## iridium monosilicide [Pm-3m], lattice parameters set to CoSi values
MS2 results
D(E) averaged from about 0.2 eV below to about 0.2 eV above E_F: 0.917 states/eV per atom
average Fermi velocity: 3.978 10⁵ m/s

## Ge₄Si₃C [R3m]
r²SCAN results
D(E) averaged from about 0.2 eV below to about 0.2 eV above E_F: 0.053 states/eV per atom

## MnCo2In [Fm-3m]
GGA-PBEsol results
D(E) averaged from about 0.2 eV below to about 0.2 eV above E_F: 0.808 states/eV per atom
average Fermi velocity: 1.966 10⁵ m/s
spin polarization near the Fermi level: 35.33 %
highest spin magnetic moment among all atomic sites: 2.774 μB

## BaLaPt₄ [F-43m]
WC results
D(E) averaged from about 0.2 eV below to about 0.2 eV above E_F: 0.660 states/eV per atom